DFT results

We ran PBEsol on a neutral Zr(Hf) center in HfZr [P-6m2] (36-atom simulation cell, +3% equibiaxial strain parallel to (0001)) and found that its density of states within about 0.4 eV of the Fermi level is 1.038 states/eV per atom.

We ran r2SCAN on Au substituting for Rh (4-fold site) in La2Rh3PtP4 [C222] (1 in 9) and found that its density of states within about 0.4 eV of the Fermi level is 0.388 states/eV per atom.

When FeCoPt [Cmcm] is calculated with PBEsol, the density of states within about 0.4 eV of the Fermi level is 0.670 states/eV per atom, the spin polarisation near the Fermi level is -38.44 % and the largest spin moment on one atom is 2.781 μB.

When Ag7Al [C2/m] is calculated with PBEsol, the density of states within about 0.4 eV of the Fermi level is 0.285 states/eV per atom.

We ran mBEEF on Ga3AlP3Sb [R3m] (remark: doubtful: the gap is so narrow that the bands may be crossed or inverted) and found that its computed band gap is 0.13 eV.

We ran PBEsol on the (110) surface of MgIn2Ga [I-4m2] (8.8 Å film) and found that its density of states within about 0.2 eV of the Fermi level is 0.496 states/eV per atom.

We ran revTPSS on CsRbSn2Bi2 [Cm] (remark: doubtful: it includes the strain energy of another functional's geometry) and found that its formation energy is -0.28 eV/atom.

We ran HSE06 on the (110) surface of Mn3Ni2 [P4/mmm] (7.8 Å film) and found that its work function is 3.88 eV.

When YGe [I4_1/amd] is calculated with PET-MAD-S 1.6 (machine-learned potential), the volume is 23.1 Å³/atom.

When a (001)-oriented NaCrF6 surface [Fm-3m] (8.1 Å slab) is calculated with PBEsol+SOC (remark: doubtful: it includes the strain energy of another functional's geometry), the surface energy is 0.08 J/m2.

When a (10-10)-oriented TiIrPt surface [P6_3/mmc] (11.3 Å slab) is calculated with optB88-vdW, the work function is 3.81 eV.

When a neutral Va(N) center (site 4 of 6) in Hf3Zr2VN6 [P4mm] (48-atom host supercell) is calculated with r2SCAN (remark: not the ground state), the mean outward shift of the defect site's first shell of neighbours is 0.046 Å and the largest shift of a host atom is 0.097 Å.